Formula	Case	Theory	Remark	std. dev. over atoms of the initial-state Hf 4f BE shift [eV]
monoclinic HfO2(001) on amorphous SiO2	mean line of the regular Hf atoms inside the monoclinic HfO2 in a stack	PBEsol on HSE06 geometries	one small model of the interface; the frozen core made Hf's shifts 21% too large in test molecules	0.09
amorphous Hf0.5Zr0.5O2 on amorphous SiO2	mean line of the regular Hf atoms inside the amorphous Hf0.5Zr0.5O2 in a stack	PBEsol on HSE06 geometries	one small model of the interface; the frozen core made Hf's shifts 21% too large in test molecules	0.23